Simulation summary

According to r2SCAN, BeInAlTeSe3 [P1, No. 1] has a calculated smallest direct gap of 1.696 eV. At the r2SCAN level, Nb2OsNiSn2 [I-42d, No. 122] shows a hole mass (harmonic mean over directions) of 0.393 m_e. According to r2SCAN0, SnSi2 [P3m1, No. 156] ((0001) plane strained biaxially by +1.2%) has a calculated smallest direct gap of 1.389 eV. According to HSE06, W5Pt [Cmmm, No. 65] has a calculated band gap of 0.00 eV. According to evGW0@PBEsol, indium(III) oxide [Pbcn, No. 60] (uniaxial [010] strain of +0.75%) has a calculated smallest direct gap of 1.877 eV. In the lab, In2O3 (Ia-3) shows an optical gap of 3.75 eV (direct, undoped). According to WC, CoPdPt2N [P4/mmm, No. 123] (same cell size and shape as CoPdNi2N) has a magnetic moment of 0.36 μB per atom. At the PBEsol level, ZnMnSn [P4/nmm, No. 129] (remark: not the ground state) shows a volume of 16.4 Å³ per atom. According to PET-OMAD-S (machine-learned potential), IrPdSi [F-43m, No. 216] has a longitudinal speed of sound in a polycrystal of 5.144 km/s, a transverse speed of sound in a polycrystal of 2.544 km/s and an elastic Debye temperature of 347.4 K.